[r2SCAN] Mn2NbSi (manganese niobium silicide) in #225: absorptive part of the interband relative permittivity at 0.5 eV = 47, absorptive part of the interband relative permittivity at 0.75 eV = 35, absorptive part of the interband relative permittivity at 1 eV = 30, absorptive part of the interband relative permittivity at 1.25 eV = 25, absorptive part of the interband relative permittivity at 1.5 eV = 21, absorptive part of the interband relative permittivity at 2 eV = 17
[r2SCAN] YNi2In3 intermetallic in #191: absorptive part of the interband relative permittivity at 3 eV = 12, absorptive part of the interband relative permittivity at 5 eV = 9.4
[r2SCAN] Nb2Ir9Cu intermetallic in #123: absorptive part of the interband relative permittivity at 3 eV = 30, absorptive part of the interband relative permittivity at 5 eV = 10
[r2SCAN] Ta6PtAl intermetallic in #200: absorptive part of the interband relative permittivity at 0.5 eV = 95, absorptive part of the interband relative permittivity at 0.75 eV = 37, absorptive part of the interband relative permittivity at 1 eV = 26, absorptive part of the interband relative permittivity at 1.25 eV = 43, absorptive part of the interband relative permittivity at 1.5 eV = 52, absorptive part of the interband relative permittivity at 2 eV = 34
[r2SCAN] V6InGa intermetallic in #200: absorptive part of the interband relative permittivity at 0.5 eV = 69, absorptive part of the interband relative permittivity at 0.75 eV = 47, absorptive part of the interband relative permittivity at 1 eV = 39, absorptive part of the interband relative permittivity at 1.25 eV = 34, absorptive part of the interband relative permittivity at 1.5 eV = 27, absorptive part of the interband relative permittivity at 2 eV = 25
[r2SCAN] ScRu4Ga3 intermetallic in #47: absorptive part of the interband relative permittivity at 0.5 eV = 88, absorptive part of the interband relative permittivity at 0.75 eV = 54, absorptive part of the interband relative permittivity at 1 eV = 28, absorptive part of the interband relative permittivity at 1.25 eV = 18, absorptive part of the interband relative permittivity at 1.5 eV = 11, absorptive part of the interband relative permittivity at 2 eV = 8.5
[r2SCAN] CaY3In4 intermetallic in #166: absorptive part of the interband relative permittivity at 3 eV = 10, absorptive part of the interband relative permittivity at 5 eV = 5.8
[r2SCAN] VMnIrAl intermetallic in #216: absorptive part of the interband relative permittivity at 0.5 eV = 0.49, absorptive part of the interband relative permittivity at 0.75 eV = 0.75, absorptive part of the interband relative permittivity at 1 eV = 2.6, absorptive part of the interband relative permittivity at 1.25 eV = 10, absorptive part of the interband relative permittivity at 1.5 eV = 31, absorptive part of the interband relative permittivity at 2 eV = 55
[r2SCAN] Zr6Ti12O (zirconium titanium oxide) in #166: absorptive part of the interband relative permittivity at 0.5 eV = 67, absorptive part of the interband relative permittivity at 0.75 eV = 56, absorptive part of the interband relative permittivity at 1 eV = 44, absorptive part of the interband relative permittivity at 1.25 eV = 40, absorptive part of the interband relative permittivity at 1.5 eV = 33, absorptive part of the interband relative permittivity at 2 eV = 29
[r2SCAN] Y2RhGe2 (yttrium rhodium germanide) in #127: absorptive part of the interband relative permittivity at 0.5 eV = 22, absorptive part of the interband relative permittivity at 0.75 eV = 17, absorptive part of the interband relative permittivity at 1 eV = 17, absorptive part of the interband relative permittivity at 1.25 eV = 22, absorptive part of the interband relative permittivity at 1.5 eV = 13, absorptive part of the interband relative permittivity at 2 eV = 15
[r2SCAN] Mg2Pd5Zn5 intermetallic in #12: absorptive part of the interband relative permittivity at 0.5 eV = 89, absorptive part of the interband relative permittivity at 0.75 eV = 62, absorptive part of the interband relative permittivity at 1 eV = 31, absorptive part of the interband relative permittivity at 1.25 eV = 19, absorptive part of the interband relative permittivity at 1.5 eV = 15, absorptive part of the interband relative permittivity at 2 eV = 8.7
[r2SCAN] Pd2HfGa in P63/mmc: absorptive part of the interband relative permittivity at 3 eV = 21, absorptive part of the interband relative permittivity at 5 eV = 9.7